Simulation summary

[transition-state theory on HSE06-D3(BJ)//r2SCAN+rVV10] α-cristobalite SiO2(101) with 4.9 single silanols per nm², reaction O-SiHCl2* + H2O + H2O → O-SiHCl(OH)* + HCl + H2O (co-reactant's ligand exchange; following O-H* + SiHCl3 → O-SiHCl2* + HCl; the grafted Si is bonded to one O of the surface), 1.63 nm² cell (remark: r2SCAN+rVV10 missed its lab check on barriers; a higher saddle may lie on the way; the products lie above the transition state): log10(k/s⁻¹) from the adsorbed state at 100 °C = 4.2, log10(k/s⁻¹) from the adsorbed state at 200 °C = 5.8, log10(k/s⁻¹) from the adsorbed state at 300 °C = 6.8, log10(k/s⁻¹) from the adsorbed state at 400 °C = 7.6
[transition-state theory on rev-vdW-DF2//r2SCAN+rVV10] H-terminated Si(110) (one H per surface Si atom), etch step (*Si)(*SiH)2SiH + HF(g) + H2O(g) → (*Si)(*SiH)2SiF + H2(g) + H2O(g) (HF replacing H, with H2O as the proton's relay), cell area 1.25 nm² (remark: r2SCAN+rVV10 missed its lab check on barriers): log10(k/s⁻¹) for barrier crossing from the adsorbed state at 25 °C = -8.1, log10(k/s⁻¹) for barrier crossing from the adsorbed state at 250 °C = -0.4, log10(k/s⁻¹) for barrier crossing from the adsorbed state at 600 °C = 3.6
[transition-state theory on r2SCAN+rVV10] H-covered Si(001)-2×1, with its top layer of Ge, reaction H* + H* → H2(g) (recombinative desorption; both atoms leave one Ge atom) with both atoms from the first of two neighbouring top atoms that aren't dimerised (GeH-H and GeH-H), 2.36 nm² cell (remark: this method missed its lab check on barriers): log k (base 10, s⁻¹), 400 °C = 1.7, log k (base 10, s⁻¹), 600 °C = 4.5, log k (base 10, s⁻¹), 800 °C = 6.2, log k (base 10, s⁻¹), 1000 °C = 7.4